Calculated properties

Q: What does r2SCAN+rVV10 with HSE06 band edges give for hexagonal Ta2AlC(0001)/rhombohedral NaLuS2(10-14) (remark: this method failed a lab check: a barrier's change between two metals on one substrate)?
A: The E_c − E_F at the interface is 0.51 eV and the E_F − E_v at the interface is 2.74 eV.

Q: What does r2SCAN+rVV10 give for P63/mmc WSe2(0001) on Pca21 Bi2MoO6(100)?
A: The interfacial work of separation is 0.39 J/m², the minimum distance across the interface d_min is 3.03 Å and the interface dipole barrier is -0.22 eV.

Task: estimate the r²SCAN result for BeTl on amorphous HfO2 (remark: a learned potential made the glass).
Answer: vacuum work function of the separated metal slab 4.009 eV and unrelaxed work of separation 2.024 J/m²

Task: estimate the r2SCAN+rVV10 result for B1 HoS(100) grown on tetragonal Pt2Si(112).
Answer: interfacial work of separation 2.38 J/m², minimum distance across the interface d_min 2.85 Å and ΔΦ (HoS relative to Pt2Si) -2.90 eV

Task: estimate the r2SCAN+rVV10 result for La(001) in contact with YSi(010) (CrB structure).
Answer: equilibrium interfacial distance d_0 2.63 Å

Task: estimate the r2SCAN+rVV10 with HSE06 band edges result for P4/mcc TaTe4(100) on F-43m AlAs(110) (remark: this method failed a lab check: a barrier's change between two metals on one substrate).
Answer: E_c − E_F at the interface 0.90 eV and E_F − E_v at the interface 1.08 eV

Task: estimate the r2SCAN+rVV10 result for Nb(110) in contact with SrF2(110) (fluorite structure) (remark: this method failed a lab check: a work of adhesion's change between two substrates).
Answer: interfacial work of separation 0.72 J/m², work of adhesion W_ad (at most 2γ_metal) 0.72 J/m² and contact angle 135 deg

Task: estimate the HSE06+SOC result for In0.8125Al0.1875P/In0.9375Al0.0625As0.75P0.25 on InP(001).
Answer: CBM of In0.9375Al0.0625As0.75P0.25 relative to In0.8125Al0.1875P -0.512 eV, VBM of In0.8125Al0.1875P relative to In0.9375Al0.0625As0.75P0.25 -0.457 eV, calculated E_g(In0.8125Al0.1875P) 1.676 eV and calculated E_g(In0.9375Al0.0625As0.75P0.25) 0.706 eV

Task: estimate the HSE06+SOC result for the Hg0.0625Zn0.9375Se0.1875Te0.8125/In0.375Al0.625P0.125Sb0.875 heterojunction on InAs(110) (remark: this method failed a lab check: barrier for electrons).
Answer: CBM of In0.375Al0.625P0.125Sb0.875 relative to Hg0.0625Zn0.9375Se0.1875Te0.8125 0.126 eV

Q: What does r2SCAN+rVV10 give for C2/m AlNbO4(110) on Fd-3m Bi2Sn2O7(110)?
A: The interfacial work of separation is 1.19 J/m², the minimum distance across the interface d_min is 1.85 Å and the interface dipole barrier is 0.87 eV.

Task: estimate the r2SCAN+rVV10 result for cubic Fe(110) grown on orthorhombic ScAlN2(110) [wurtzite (10-10)].
Answer: minimum distance across the interface d_min 1.95 Å and interface dipole barrier 2.30 eV

Q: What does r²SCAN give for the interface between amorphous Ta0.8Zr0.2O2.4 and Si (remark: a learned potential made the glass; this method failed its lab check)?
A: The dielectric film density is 6.543 g/cc and the optical permittivity of the dielectric is 3.998.

Task: estimate the r2SCAN+rVV10 with HSE06 band edges result for the orthorhombic Sb2Se3(100)/scheelite-type SrZnF4(001) interface.
Answer: VBM of Sb2Se3 relative to SrZnF4 4.26 eV and CBM of Sb2Se3 relative to SrZnF4 -2.05 eV

Q: What does r²SCAN give for chromium in molybdenum at 550 K?
A: The GB segregation free energy is -0.551 eV, the GB segregation energy at the energetically preferred site is -0.635 eV and the solute misfit volume is -3.673 Å^3.

Task: estimate the HSE06 with r2SCAN's spin-orbit shift result for monolayer GeS stacked on monolayer MgPSe3.
Answer: calculated E_g(MgPSe3) 3.039 eV and calculated E_g(GeS) 2.380 eV

Q: What does r2SCAN+rVV10 give for Fe(110) in contact with Ca-terminated CaZrO3(010) (orthorhombic perovskite structure) (remark: this method failed a lab check: a work of adhesion's change between two substrates)?
A: The interfacial work of separation is 1.45 J/m², the work of adhesion W_ad (at most 2γ_metal) is 1.45 J/m² and the contact angle is 119 deg.